First-principles data

## atomic H adsorbed on the clean TaC(100) surface, coverage 0.78 per nm²
rev-vdW-DF2 results
remark: the same calculation in r2SCAN+rVV10 missed its lab check
adsorption energy, defined as E(adsorbate/surface) − E(surface) − E(free adsorbate): -2.47 eV
adsorption energy referenced to half a gas-phase H$_2$ molecule: -0.04 eV

## atomic Cl adsorbed on Rh(211)
r²SCAN+rVV10//rev-vdW-DF2 results
remark: the same calculation in rev-vdW-DF2 missed its lab check; the slab's lower magnetic state isn't used
energy of adsorption (negative = exothermic): -4.05 eV
E$_{form}$ using HCl gas and H$_2$ gas as references: -1.78 eV

## acetic acid adsorbed on bare monoclinic HfO2(001), coverage 0.95 per nm², intact
r²SCAN+rVV10 results
remark: the surface is metastable, as it has a lower form; at best metastable, as a reacted form is lower in r2SCAN+rVV10; a bond of the surface opens
adsorption energy, defined as E(adsorbate/surface) − E(surface) − E(free adsorbate): -2.92 eV

## MoOBr$_3$ on Mo(110) with 8.0 preadsorbed O atoms per nm², 1.12 nm² cell
rev-vdW-DF2 results
remark: this method missed its lab check on clean surfaces; the layer rearranges into a higher form than its reference, and a lower one may exist
energy of adsorption (negative = exothermic): -4.18 eV
adsorption energy relative to that on the clean surface (positive = destabilized): 1.75 eV

## O$_2$ on hydroxylated α-quartz SiO$_2$(0001) with 9.7 geminal (Q2) silanols per nm², coverage 0.70 per nm², intact
r²SCAN+rVV10 results
remark: this method missed its lab check
adsorption energy, defined as E(adsorbate/surface) − E(surface) − E(free adsorbate): -0.16 eV

## SiMe3(OMe) adsorbed on β-Si3N4(0001) with 6.0 NH2 and 6.0 NH per nm², coverage 0.67 per nm², intact
RPBE-D3//r²SCAN+rVV10 results
remark: not checked against measurements
adsorption energy, defined as E(adsorbate/surface) − E(surface) − E(free adsorbate): -0.51 eV

## atomic I adsorbed on Mo/Si-terminated tetragonal MoSi2(110)
r²SCAN+rVV10//rev-vdW-DF2 results
remark: the same calculation in rev-vdW-DF2 missed its lab check
energy of adsorption (negative = exothermic): -2.90 eV
E$_{form}$ using HI gas and H$_2$ gas as references: -1.81 eV

## adsorption structure of CH$_2$ on bare, non-hydroxylated m-ZrO$_2$($\bar{1}$11), coverage 0.75 per nm², intact
r²SCAN+rVV10 results
remark: not checked against measurements
adsorption energy, defined as E(adsorbate/surface) − E(surface) − E(free adsorbate): -2.96 eV

## SiH$_2$ adsorption on Si(100)-2×1 with a single H on each atom of every dimer, coverage 0.85 per nm², intact
ωB97M-V//r²SCAN+rVV10 results
remark: not checked against measurements; at best metastable, as a reacted form is lower in r2SCAN+rVV10
adsorption energy, defined as E(adsorbate/surface) − E(surface) − E(free adsorbate): -0.94 eV

## SiF$_4$* on Si-terminated CoSi$_2$(111)
r²SCAN+rVV10//rev-vdW-DF2 results
remark: the same calculation in rev-vdW-DF2 missed its lab check
energy of adsorption (negative = exothermic): -0.25 eV
E$_f$ [HF(g)/SiH$_4$(g)/H$_2$(g) reference]: -5.78 eV

## CH2 adsorbed on Si0.5Ge0.5(100)-(2×1), with one H on each dimer atom, coverage 0.82 per nm², intact
r²SCAN+rVV10 results
remark: not checked against measurements; one random arrangement of the alloy; at best metastable, as a reacted form is lower in r2SCAN+rVV10; a bond of the surface opens
adsorption energy, defined as E(adsorbate/surface) − E(surface) − E(free adsorbate): -3.48 eV

## Cl* on clean Cu(111), coverage 1.14 per nm²
RPA@PBEsol//r²SCAN+rVV10 results
remark: not checked against measurements
adsorption energy, defined as E(adsorbate/surface) − E(surface) − E(free adsorbate): -3.01 eV

## ZrCl$_4$ adsorbed on the clean InP(110) surface, coverage 0.68 per nm², intact
RPBE-D3//r²SCAN+rVV10 results
remark: the same calculation in r2SCAN+rVV10 missed its lab check
adsorption energy, defined as E(adsorbate/surface) − E(surface) − E(free adsorbate): -1.20 eV

## MoF$_6$ on the bare ruthenium (0001) surface, coverage 0.99 per nm², intact
rev-vdW-DF2 results
remark: the same calculation in r2SCAN+rVV10 missed its lab check; at best metastable, as a reacted form is lower in r2SCAN+rVV10
adsorption energy, defined as E(adsorbate/surface) − E(surface) − E(free adsorbate): -1.58 eV

## CH2 adsorbed on amorphous Al2O3 with 7.2 OH per nm², coverage 0.90 per nm², intact
r²SCAN+rVV10 results
remark: not checked against measurements; one small patch, and a learned potential made the glass; the surface is metastable, as it has a lower form; at best metastable, as a reacted form is lower in r2SCAN+rVV10; a bond of the surface opens
adsorption energy, defined as E(adsorbate/surface) − E(surface) − E(free adsorbate): -2.38 eV

## In(acac)3 adsorbed on bare wurtzite ZnO(10-10), coverage 0.54 per nm², intact
rev-vdW-DF2//r²SCAN+rVV10 results
remark: not checked against measurements; partly dissociated, with a bond stretched by over 18%
adsorption energy, defined as E(adsorbate/surface) − E(surface) − E(free adsorbate): -3.39 eV

## NH adsorbed on a bare anatase TiO$_2$(101) slab, coverage 0.86 per nm², intact
RPBE-D3//r²SCAN+rVV10 results
remark: not checked against measurements; a bond of the surface opens
adsorption energy, defined as E(adsorbate/surface) − E(surface) − E(free adsorbate): -1.85 eV

## GaEt3 adsorbed on TiN(111), with a full layer of O in the places of the next N, coverage 1.08 per nm², intact
rev-vdW-DF2 results
remark: not checked against measurements; an idealized termination
adsorption energy, defined as E(adsorbate/surface) − E(surface) − E(free adsorbate): -0.70 eV